First-principles data

formula  space group  method  cohesive energy [eV/atom]  experiment
cesium indium hydride (CsInH₄)  F4̄3m  AFQMC  2.228  -
AlSCl  P3m1  AFQMC  4.176  -
ordered Ge₀.₃₇₅Si₀.₆₂₅  I4̄2m  AFQMC  4.454  -
Ca₂AsH  P3̄m1  AFQMC  2.891  -
AlPS₂Se₂  C2  AFQMC  3.650  -
zinc selenide  -  AFQMC  2.866  cohesive energy 2.7 eV per atom (zincblende)
BaZnOS  P3m1  AFQMC  4.223  -
ordered In₀.₂₅Al₀.₇₅As  Pmm2  AFQMC  3.700  -